Simulation summary

formula  symmetry  system  theory  1D u_rms (Sn, 298 K, PBEsol) [Å]
La2SnSe4  I-42d, tetragonal  element: Sn  PBEsol, harmonic  0.176